First-principles data

Compound & Case & Functional & Remark & ΔEB(Ga 1s, initial state) with respect to the pristine-film Ga average [eV] & Ga 1s binding energy shift without final-state effects, relative to the same atom in the absence of the defect [eV] \\
\hline
am-Ga2O3 & Ga atom (bonded to 4 O; 3.81 Å from the defect) at interstitial H (charge -1; as H on metal; nearest metals Ga at 1.6 Å, Ga at 1.8 Å, Ga at 3.3 Å, Ga at 3.3 Å and Ga at 3.4 Å) & r²SCAN & not checked against measurements; a learned potential made the glass; usually not the lowest form at this charge; without the cell's charged background, about 0.2 eV higher per unit of positive charge; with the core hole its sign may differ & -0.12 & -0.01 \\
amorphous GaZnO_x (Ga/Zn = 5/1) & Ga atom (bonded to 4 O; 3.10 Å from the defect) at an O vacancy holding one H (charge +1; as H on metal; the missing O was bonded to 3 Ga; nearest metals Ga at 1.8 Å, Ga at 2.1 Å, Ga at 2.9 Å, Ga at 3.1 Å and Ga at 3.7 Å) & r²SCAN & not checked against measurements; a learned potential made the glass; includes a lasting rearrangement of the glass; without the cell's charged background, about 0.2 eV higher per unit of positive charge; with the core hole its sign may differ & -0.06 & 0.09 \\
amorphous InGaO_x (In/Ga = 2/1) & Ga atom (bonded to 6 O; 3.61 Å from the defect) at interstitial H (charge +1; as a hydroxyl; nearest metals In at 2.4 Å, In at 2.4 Å, In at 3.0 Å, Ga at 3.1 Å and Ga at 3.1 Å) & r²SCAN & not checked against measurements; a learned potential made the glass; without the cell's charged background, about 0.2 eV higher per unit of positive charge; with the core hole its sign may differ & -0.19 & 0.11 \\
amorphous InGaO_x (In/Ga = 1/5) & Ga atom (bonded to 4 O and 1 H; to 4 O without the defect; 1.63 Å from the defect) at an O vacancy holding one H (charge -1; as H on metal; the missing O was bonded to 3 Ga; nearest metals Ga at 1.6 Å, Ga at 1.8 Å, Ga at 2.5 Å, Ga at 3.4 Å and Ga at 3.6 Å) & r²SCAN & not checked against measurements; a learned potential made the glass; metals trap two of the electrons, and in HSE06 such forms are almost never as stable as charge +1; without the cell's charged background, about 0.2 eV higher per unit of positive charge; with the core hole its sign may differ & -0.06 & -0.14 \\
amorphous mixed oxide of indium, gallium and zinc in the atomic proportions 5:1:3 & Ga atom (bonded to 4 O; 3.74 Å from the defect) at an O vacancy (charge 0; the missing O was bonded to 4 In; nearest metals In at 1.8 Å, In at 1.9 Å, In at 1.9 Å, In at 3.6 Å and In at 3.7 Å) & r²SCAN & not checked against measurements; a learned potential made the glass; with the core hole its sign may differ & -0.05 & -0.16 \\
amorphous InGaO_x (In/Ga = 3/1) & Ga atom (bonded to 5 O; 2.69 Å from the defect) at an O vacancy with one H 3.6 Å away (charge -1; as H on metal; the missing O was bonded to 3 In and 1 Ga; the metals nearest to the vacant site are Ga at 1.3 Å, In at 1.7 Å, In at 2.6 Å, In at 2.6 Å and In at 3.7 Å) & r²SCAN & not checked against measurements; a learned potential made the glass; metals trap two of the electrons, and in HSE06 such forms are almost never as stable as charge +1; without the cell's charged background, about 0.2 eV higher per unit of positive charge; with the core hole its sign may differ & 0.23 & 0.03 \\
amorphous mixed oxide of indium, gallium and zinc in the atomic proportions 3:2:1 & Ga atom (bonded to 5 O; to 4 O without the defect; 3.93 Å from the defect) at an O vacancy (charge 0; the missing O was bonded to 3 In and 1 Ga; nearest metals In at 1.9 Å, In at 2.1 Å, In at 2.4 Å, Ga at 2.4 Å and Ga at 3.7 Å) & r²SCAN & not checked against measurements; a learned potential made the glass; it may ionize in a larger cell; with the core hole its sign may differ & -0.33 & -0.15 \\
amorphous mixed oxide of indium, gallium and zinc in the atomic proportions 2:1:2 & Ga atom (bonded to 4 O; 3.60 Å from the defect) at interstitial H (charge -1; as a hydroxyl; nearest metals Zn at 2.3 Å, Zn at 2.4 Å, In at 2.4 Å, Zn at 2.5 Å and Ga at 3.3 Å) & r²SCAN & not checked against measurements; a learned potential made the glass; it may ionize in a larger cell; metals trap two of the electrons, and in HSE06 such forms are almost never as stable as charge +1; without the cell's charged background, about 0.2 eV higher per unit of positive charge; with the core hole its sign may differ & -0.18 & -0.23 \\
amorphous GaZnO_x (Ga/Zn = 1/1) & Ga atom (bonded to 4 O; 2.92 Å from the defect) at an O vacancy with one H 2.4 Å away (charge -1; as H on metal; the missing O was bonded to 1 Ga and 2 Zn; the metals nearest to the vacant site are Ga at 1.4 Å, Zn at 1.6 Å, Zn at 1.7 Å, Ga at 3.3 Å and Ga at 3.4 Å) & r²SCAN & not checked against measurements; a learned potential made the glass; metals trap two of the electrons; without the cell's charged background, about 0.2 eV higher per unit of positive charge; with the core hole its sign may differ & 0.25 & -0.18 \\
amorphous mixed oxide of indium, gallium and zinc in the atomic proportions 1:4:1 & Ga atom (bonded to 4 O; 3.93 Å from the defect) at an O vacancy (charge 0; the missing O was bonded to 3 Ga; nearest metals Ga at 1.4 Å, Ga at 1.7 Å, Ga at 2.4 Å, Ga at 3.5 Å and In at 3.6 Å) & r²SCAN & not checked against measurements; a learned potential made the glass; with the core hole its sign may differ & 0.27 & 0.17 \\
amorphous In-Ga-Zn oxide (In:Ga:Zn = 1:2:1) & Ga atom (bonded to 5 O; 3.89 Å from the defect) at interstitial H (charge -1; as H on metal; nearest metals Ga at 1.7 Å, In at 2.1 Å, Zn at 3.5 Å, Ga at 3.6 Å and Ga at 3.8 Å) & r²SCAN & not checked against measurements; a learned potential made the glass; usually not the lowest form at this charge; includes a lasting rearrangement of the glass; without the cell's charged background, about 0.2 eV higher per unit of positive charge; with the core hole its sign may differ & -0.24 & 0.07 \\
a-InGaZnO4 (cooling rate 270 K/ps) & Ga atom (bonded to 5 O; 3.44 Å from the defect) at an O vacancy with one H 2.3 Å away (charge -1; as H on metal; the missing O was bonded to 2 In and 2 Zn; the metals nearest to the vacant site are Zn at 1.6 Å, In at 1.8 Å, Zn at 1.9 Å, In at 2.3 Å and Ga at 3.4 Å) & r²SCAN & not checked against measurements; a learned potential made the glass; it may ionize in a larger cell; metals trap two of the electrons, and in HSE06 such forms are almost never as stable as charge +1; without the cell's charged background, about 0.2 eV higher per unit of positive charge; with the core hole its sign may differ & -0.22 & 0.05 \\